Calculated properties

| compound | symmetry | case | method | remark | result |
|---|---|---|---|---|---|
| ScRh2Sb | I4/mmm | (111) surface | r2SCAN | - | surface energy 1.27 J/m2 |
| NaBa₁₄GdNi₁₆O₃₂ | Pm | - | r2SCAN+U | - | cell volume per atom 15.6 Å³/atom |
| orthorhombic barium disilicide | - | hydrogen interstitial defect (Hᵢ) | the study of a defect (r2SCAN, against HSE06's band edges) | - | formation energy of the defect with the Fermi level at mid-gap, under growth conditions that favour it 1.06 eV |
| MgPt₂Sn₃ (112) surface | P-4m2 | - | r2SCAN | - | workfunction 4.42 eV |
| Mg₁₃InTe₇Se₇ (100) surface | P1 | - | r2SCAN | may be polar | surface energy 0.55 J/m2 |
| Ba₂Ca(O₂)₃ | C2/c | - | HSE06 | - | calculated smallest valence-to-conduction band separation at the same k-point 3.92 eV; calculated fundamental gap including spin–orbit effects 3.88 eV |
| Ba₃NTe | Cmcm | - | r2SCAN | - | shear modulus 11 GPa; Young's modulus E 28 GPa |
| CuIrTe₂ | Pnnm | - | r2SCAN+rVV10 | - | shear modulus 41 GPa; Young's modulus E 110 GPa |